1. PdAg2Se [Cmcm]: DFT (r2SCAN) enthalpy of formation -0.16 eV per atom
2. KBiSe2 [P4/mbm]: DFT (r2SCAN) enthalpy of formation -0.60 eV per atom
3. Cu2NiSiSe4 [Pmn21]: MACE-MPA-0 (machine-learned potential) enthalpy of formation -0.28 eV per atom
4. SnPd2Cu [P4/mmm]: hybrid DFT (HSE06) enthalpy of formation -0.53 eV per atom
5. CaHfN2 [I41/amd]: AM05 (remark: doubtful: it includes the strain energy of another functional's geometry) enthalpy of formation -1.54 eV per atom
6. Eu4PdCuZn2 [P-6m2]: HSE06+D3(BJ) enthalpy of formation -0.26 eV per atom
7. C26H10N4O4 [P-1]: vdW-DF2 (remark: doubtful: it includes the strain energy of another functional's geometry) enthalpy of formation -0.11 eV per atom
8. Na2AgPS4 [I-4]: LAK (remark: doubtful: it includes the strain energy of another functional's geometry) enthalpy of formation -0.85 eV per atom
9. pyrite-type magnesium peroxide: r2SCAN+D4 enthalpy of formation -1.99 eV per atom; vs experiment: formation enthalpy = -148.9 kcal/mol (298 K)
10. Pt2CoAl2 [I4/mmm]: DFT-PBEsol enthalpy of formation -0.54 eV per atom
11. ScBr2I [P63/mmc]: hybrid DFT (HSE06) (remark: doubtful: it includes the strain energy of another functional's geometry) enthalpy of formation -1.24 eV per atom
12. La2ScAlO6 [I4/m]: N12 (remark: doubtful: it includes the strain energy of another functional's geometry) enthalpy of formation -3.39 eV per atom